DFT results

reaction of H3O⁺(aq) with the AlAs model cluster Al(OH)2(H2O)-AsH2 that hydrolyzes the Al–As bond, 3 further explicit waters, etchant at 1 mol/L, hydrolysis
functional: ωB97M-V/SMD//B3LYP-D4
remark: this method missed its lab check; the change with temperature is unreliable; the metal has fewer neighbors than in many solids, so may react far more easily than its film; the metal may hold too few waters; ωB97M-V's barriers on metals are below measured ones
Δ‡G at 80 °C (greatest increase from the reactants or any preceding local minimum): 43.3 kJ/mol
log10 k (Eyring, per bond, k in s⁻¹, 80 °C, 1 M etchant): 6.5
Δ‡G at 160 °C (greatest increase from the reactants or any preceding local minimum): 59.7 kJ/mol
log10 k (Eyring, per bond, k in s⁻¹, 160 °C, 1 M etchant): 5.8